Calculated properties

Compound, System, Functional, Remark, Result
amorphous In-Ga-Zn oxide (In:Ga:Zn = 4:2:3), "In atom (bonded to 6 O; 3.84 Å from the defect) at an O vacancy (charge +2; the missing O was bonded to 1 In, 1 Ga and 1 Zn; nearest metals In at 2.3 Å, Zn at 2.7 Å, Zn at 2.7 Å, Ga at 3.2 Å and Ga at 3.4 Å)", r²SCAN, "such values missed their lab check, which had only other elements; a learned potential made the glass; includes a lasting rearrangement of the glass", ¹¹⁵In NMR quadrupolar coupling parameter C_Q -246 MHz; quadrupole asymmetry parameter η 0.21
amorphous indium gallium zinc oxide with an atomic ratio of In:Ga:Zn = 2:3:1, "In atom (bonded to 5 O; 3.94 Å from the defect) at an O vacancy holding two H (charge +2; as one H on metal and a hydroxyl; the missing O was bonded to 1 In and 2 Ga; nearest metals Ga at 1.9 Å, In at 2.1 Å, Ga at 2.5 Å, In at 3.1 Å and Ga at 3.5 Å)", HSE06 on r2SCAN geometries, "such values missed their lab check, which had only other elements; a learned potential made the glass", ¹¹⁵In NMR quadrupolar coupling parameter C_Q 235 MHz
amorphous indium gallium zinc oxide with an atomic ratio of In:Ga:Zn = 1:4:1, "In atom (bonded to 5 O at 2.03 to 2.36 Å), pristine, quenched model 3", r²SCAN, "such values missed their lab check, which had only other elements; a learned potential made the glass", ¹¹⁵In NMR quadrupolar coupling parameter C_Q 96 MHz; quadrupole asymmetry parameter η 0.39
amorphous indium gallium zinc oxide with an atomic ratio of In:Ga:Zn = 4:1:1, "In atom (bonded to 6 O; to 5 O without the defect; 2.52 Å from the defect) at interstitial H (charge +1; as a hydroxyl; nearest metals In at 2.5 Å, In at 2.5 Å, In at 2.8 Å, In at 3.0 Å and In at 3.3 Å)", r²SCAN, "such values missed their lab check, which had only other elements; a learned potential made the glass", ¹¹⁵In NMR quadrupolar coupling parameter C_Q 268 MHz; quadrupole asymmetry parameter η 0.32
amorphous In-Ga-Zn oxide (In:Ga:Zn = 1:3:2), "In atom (with a share of the trapped electrons; neighbours O at 2.07, 2.19 and 2.20 Å; nearest metal Ga at 2.54 Å; 2.72 Å from the defect) at interstitial H (charge -1; as a hydroxyl; nearest metals Ga at 2.4 Å, Ga at 2.7 Å, Ga at 2.7 Å, In at 2.7 Å and In at 2.8 Å)", r²SCAN, "such values missed their lab check, which had only other elements; a learned potential made the glass; metals trap two of the electrons, and in HSE06 such forms are almost never as stable as charge +1", ¹¹⁵In NMR quadrupolar coupling parameter C_Q -454 MHz; quadrupole asymmetry parameter η 0.06
amorphous In-Zn oxide (In:Zn = 2:1), "In atom (bonded to 6 O at 2.08 to 2.43 Å), defect-free, quenched sample 4", HSE06 on r2SCAN geometries, "such values missed their lab check, which had only other elements; a learned potential made the glass", ¹¹⁵In NMR quadrupolar coupling parameter C_Q -288 MHz
amorphous InGaZnO4 with a low mass density of 5.24 g cm⁻³, "In atom (bonded to 4 O; 3.14 Å from the defect) at an O vacancy with one H 2.1 Å away (charge -1; as H on metal; the missing O was bonded to 2 Ga and 1 Zn; the metals nearest to the vacant site are Ga at 1.4 Å, Ga at 1.4 Å, Zn at 1.9 Å, Ga at 3.8 Å and In at 3.8 Å)", r²SCAN, "such values missed their lab check, which had only other elements; a learned potential made the glass; metals trap two of the electrons, and in HSE06 such forms are almost never as stable as charge +1", ¹¹⁵In NMR quadrupolar coupling parameter C_Q 227 MHz; quadrupole asymmetry parameter η 0.50
amorphous oxide of In and Zn in the atomic ratio 5:1, "In atom (bonded to 6 O; 3.25 Å from the defect) at an O vacancy holding two H (charge 0; as two H on metals; the missing O was bonded to 3 In; nearest metals In at 2.0 Å, In at 2.1 Å, In at 2.2 Å, In at 3.3 Å and Zn at 3.3 Å)", HSE06 on r2SCAN geometries, "such values missed their lab check, which had only other elements; a learned potential made the glass", ¹¹⁵In NMR quadrupolar coupling parameter C_Q -296 MHz
amorphous oxide of In and Ga in the atomic ratio 3:1, "In atom (bonded to 6 O at 2.11 to 2.29 Å) (the lower in coupling of 2 such), pristine, quenched model 5", HSE06 on r2SCAN geometries, "such values missed their lab check, which had only other elements; a learned potential made the glass", ¹¹⁵In NMR quadrupolar coupling parameter C_Q 122 MHz
amorphous indium gallium zinc oxide with an atomic ratio of In:Ga:Zn = 5:1:3, "In atom (bonded to 4 O; 3.31 Å from the defect) at interstitial H (charge -1; as a hydroxyl; nearest metals Zn at 2.5 Å, Zn at 2.8 Å, In at 2.8 Å, In at 2.8 Å and Zn at 2.8 Å)", LAK on r2SCAN geometries, "such values missed their lab check, which had only other elements; a learned potential made the glass; it may ionize in a larger cell; metals trap two of the electrons, and in HSE06 such forms are almost never as stable as charge +1; includes a lasting rearrangement of the glass", ¹¹⁵In NMR quadrupolar coupling parameter C_Q 200 MHz
amorphous In-Ga oxide (In:Ga = 2:1), "In atom (bonded to 6 O at 2.13 to 2.37 Å), defect-free, quenched sample 5", r²SCAN, "such values missed their lab check, which had only other elements; a learned potential made the glass", ¹¹⁵In NMR quadrupolar coupling parameter C_Q 221 MHz; quadrupole asymmetry parameter η 0.21
amorphous indium gallium zinc oxide with an atomic ratio of In:Ga:Zn = 3:1:2, "In atom (with a share of the trapped electrons; neighbours O at 2.11, 2.20, 2.21 and 2.27 Å; nearest metal In at 3.02 Å; 3.26 Å from the defect) at interstitial H (charge -1; as a hydroxyl; nearest metals Zn at 2.4 Å, Zn at 2.5 Å, Ga at 2.9 Å, Ga at 3.2 Å and In at 3.3 Å)", r²SCAN, "such values missed their lab check, which had only other elements; a learned potential made the glass; it may ionize in a larger cell; metals trap two of the electrons, and in HSE06 such forms are almost never as stable as charge +1; includes a lasting rearrangement of the glass", ¹¹⁵In NMR quadrupolar coupling parameter C_Q 293 MHz; quadrupole asymmetry parameter η 0.39
amorphous indium gallium zinc oxide with an atomic ratio of In:Ga:Zn = 10:1:1, "In atom (bonded to 5 O; 3.25 Å from the defect) at interstitial H (charge +1; as a hydroxyl; nearest metals In at 2.5 Å, In at 2.6 Å, In at 2.6 Å, In at 2.7 Å and In at 3.2 Å)", r²SCAN, "such values missed their lab check, which had only other elements; a learned potential made the glass", ¹¹⁵In NMR quadrupolar coupling parameter C_Q 251 MHz; quadrupole asymmetry parameter η 0.80
amorphous In-Zn oxide (In:Zn = 1:2), "In atom (bonded to 5 O at 2.10 to 2.26 Å), defect-free, quenched sample 6", r²SCAN, "such values missed their lab check, which had only other elements; a learned potential made the glass", ¹¹⁵In NMR quadrupolar coupling parameter C_Q -180 MHz; quadrupole asymmetry parameter η 0.49
non-crystalline In2O3, "In atom (bonded to 6 O at 2.06 to 2.28 Å), pristine, quenched model 7", HSE06 on r2SCAN geometries, "such values missed their lab check, which had only other elements; a learned potential made the glass", ¹¹⁵In NMR quadrupolar coupling parameter C_Q -183 MHz
amorphous indium gallium zinc oxide with an atomic ratio of In:Ga:Zn = 1:1:2, "In atom (bonded to 5 O at 2.07 to 2.28 Å), pristine, quenched model 7", r²SCAN, "such values missed their lab check, which had only other elements; a learned potential made the glass", ¹¹⁵In NMR quadrupolar coupling parameter C_Q 282 MHz; quadrupole asymmetry parameter η 0.87
amorphous oxide of In and Ga in the atomic ratio 1:5, "In atom (bonded to 5 O; 3.70 Å from the defect) at an O vacancy holding one H (charge +1; as H on metal; the missing O was bonded to 1 In and 2 Ga; nearest metals Ga at 1.7 Å, In at 2.1 Å, Ga at 2.3 Å, Ga at 3.2 Å and Ga at 3.4 Å)", HSE06 on r2SCAN geometries, "such values missed their lab check, which had only other elements; a learned potential made the glass", ¹¹⁵In NMR quadrupolar coupling parameter C_Q 337 MHz
amorphous oxide of In and Zn in the atomic ratio 1:3, "In atom (with a share of the trapped electrons; neighbours O at 2.16, 2.19 and 2.40 Å; H at 2.00 Å; nearest metal In at 2.84 Å; 1.63 Å from the defect) at an O vacancy holding one H (charge -1; as H on metal; the missing O was bonded to 3 In and 1 Zn; nearest metals In at 1.6 Å, In at 2.0 Å, Zn at 2.3 Å, In at 2.7 Å and In at 3.6 Å)", HSE06 on r2SCAN geometries, "such values missed their lab check, which had only other elements; a learned potential made the glass; it may ionize in a larger cell; metals trap two of the electrons, and in HSE06 such forms are almost never as stable as charge +1", ¹¹⁵In NMR quadrupolar coupling parameter C_Q -300 MHz; quadrupole asymmetry parameter η 0.82
amorphous indium gallium zinc oxide with an atomic ratio of In:Ga:Zn = 3:1:1, "In atom (bonded to 6 O at 2.11 to 2.47 Å), pristine, quenched model 6", HSE06 on r2SCAN geometries, "such values missed their lab check, which had only other elements; a learned potential made the glass; the sign means little, as η is near 1", ¹¹⁵In NMR quadrupolar coupling parameter C_Q 181 MHz
amorphous oxide of In and Ga in the atomic ratio 1:2, "In atom (bonded to 5 O at 2.06 to 2.60 Å), pristine, quenched model 4", HSE06 on r2SCAN geometries, "such values missed their lab check, which had only other elements; a learned potential made the glass", ¹¹⁵In NMR quadrupolar coupling parameter C_Q -201 MHz
amorphous oxide of In and Ga in the atomic ratio 1:1, "In atom (bonded to 6 O; 2.91 Å from the defect) at interstitial H (charge +1; as a hydroxyl; nearest metals Ga at 2.5 Å, In at 2.6 Å, In at 2.9 Å, Ga at 3.1 Å and Ga at 3.2 Å)", r²SCAN, "such values missed their lab check, which had only other elements; a learned potential made the glass", ¹¹⁵In NMR quadrupolar coupling parameter C_Q -250 MHz; quadrupole asymmetry parameter η 0.28
amorphous In-Ga-Zn oxide (In:Ga:Zn = 2:1:3), "In atom (bonded to 6 O; 2.63 Å from the defect) at interstitial H (charge -1; as a hydroxyl; nearest metals Zn at 2.6 Å, Zn at 2.6 Å, In at 2.6 Å, In at 2.8 Å and In at 2.8 Å)", r²SCAN, "such values missed their lab check, which had only other elements; a learned potential made the glass; it may ionize in a larger cell; metals trap two of the electrons, and in HSE06 such forms are almost never as stable as charge +1; includes a lasting rearrangement of the glass", ¹¹⁵In NMR quadrupolar coupling parameter C_Q 147 MHz; quadrupole asymmetry parameter η 0.14
amorphous In-Zn oxide (In:Zn = 1:1), "In atom (bonded to 5 O; to 6 O without the defect; 2.27 Å from the defect) at an O vacancy holding one H (charge +1; as H on metal; the missing O was bonded to 3 In and 1 Zn; nearest metals Zn at 1.8 Å, In at 2.2 Å, In at 2.3 Å, In at 2.8 Å and In at 2.9 Å)", HSE06 on r2SCAN geometries, "such values missed their lab check, which had only other elements; a learned potential made the glass", ¹¹⁵In NMR quadrupolar coupling parameter C_Q -172 MHz
amorphous In-Ga-Zn oxide (In:Ga:Zn = 2:1:1), "In atom (bonded to 4 O at 2.01 to 2.11 Å), defect-free, quenched sample 8", r²SCAN, "such values missed their lab check, which had only other elements; a learned potential made the glass", ¹¹⁵In NMR quadrupolar coupling parameter C_Q -188 MHz; quadrupole asymmetry parameter η 0.79
amorphous indium gallium zinc oxide with an atomic ratio of In:Ga:Zn = 1:2:1, "In atom (bonded to 5 O; 3.12 Å from the defect) at an O vacancy (charge +2; the missing O was bonded to 2 In, 1 Ga and 1 Zn; nearest metals Ga at 2.1 Å, In at 2.3 Å, Zn at 2.6 Å, In at 3.1 Å and Zn at 3.3 Å)", HSE06 on r2SCAN geometries, "such values missed their lab check, which had only other elements; a learned potential made the glass", ¹¹⁵In NMR quadrupolar coupling parameter C_Q -377 MHz
amorphous indium gallium zinc oxide with an atomic ratio of In:Ga:Zn = 3:2:1, "In atom (bonded to 5 O; to 6 O without the defect; 2.94 Å from the defect) at interstitial H (charge -1; as a hydroxyl; nearest metals Ga at 2.3 Å, In at 2.5 Å, Ga at 2.5 Å, In at 2.6 Å and In at 2.9 Å)", r²SCAN, "such values missed their lab check, which had only other elements; a learned potential made the glass; metals trap two of the electrons, and in HSE06 such forms are almost never as stable as charge +1; includes a lasting rearrangement of the glass", ¹¹⁵In NMR quadrupolar coupling parameter C_Q -209 MHz; quadrupole asymmetry parameter η 0.54
amorphous indium gallium zinc oxide with an atomic ratio of In:Ga:Zn = 2:1:2, "In atom (bonded to 5 O; 3.96 Å from the defect) at an O vacancy holding one H (charge +1; as H on metal; the missing O was bonded to 2 In and 1 Ga; nearest metals In at 2.0 Å, Ga at 2.0 Å, In at 2.1 Å, Ga at 3.2 Å and Zn at 3.6 Å)", HSE06 on r2SCAN geometries, "such values missed their lab check, which had only other elements; a learned potential made the glass; includes a lasting rearrangement of the glass; the sign means little, as η is near 1", ¹¹⁵In NMR quadrupolar coupling parameter C_Q -158 MHz